First-principles data

GaP, nitrogen-on-phosphorus substitution next to a tellurium-on-phosphorus substitution, Cs-symmetric defect, net charge +1 by HSE06 at r2SCAN's lattice -> mean bond length d_N–Ga from the defect N to its 4 nearest Ga atoms (64-atom host supercell, 1×1×1 k-mesh) 2.051 Å